Simulation summary

With PBEsol, we obtain for wurtzite MgTe in P63mc (-1.5% biaxial strain in the (0001) plane) an E_strain of 2.843 meV/atom and a mean in-plane normal stress in the tension-positive convention of -0.910 GPa.
Calculations on Ag7Li in Fm-3m, no. 225 (+4.5% shear strain between [001] and [110]) with SCAN yield an E_strain of 5.312 meV/atom and a shear stress τ of 2.174 GPa.
Calculations on akimotoite (MgSiO3) in R-3 (+1.5% biaxial strain in the (0001) plane) with PET-OMat-S (machine-learned potential) yield an E_strain of 6.532 meV/atom and a mean in-plane normal stress in the tension-positive convention of 7.515 GPa.
Calculations on HfZr5N6 in C2/m (+1.5% biaxial strain in the (010) plane, other dimensions held) with PET-OMAD-S (machine-learned potential) yield an E_strain of 8.859 meV/atom and a mean in-plane normal stress in the tension-positive convention of 7.827 GPa.
Calculations on Ga5In3TeSe7 in Cm, no. 8 (+2.4% biaxial strain in the (100) plane) with PBE+D3(BJ) yield an E_strain of 7.797 meV/atom and a mean in-plane normal stress in the tension-positive convention of 1.925 GPa.
With LDA, we obtain for Mo7W in P2/m, no. 10 (+2.4% biaxial strain in the (100) plane, other dimensions held) (remark: doubtful) an E_strain of 33.61 meV/atom.
Calculations on cubic ZrBaO3 (-0.5% uniaxial strain along [111]) with PET-OMat-S (machine-learned potential) yield an E_strain of 0.240 meV/atom and a uniaxial stress (+ tensile, − compressive) of -1.043 GPa.
With PET-OMat-S (machine-learned potential), we obtain for Sn3Co2Fe in Cmmm, no. 65 (+1% uniaxial strain along [100], other dimensions held) an E_strain of 0.730 meV/atom and a uniaxial stress (+ tensile, − compressive) of 1.308 GPa.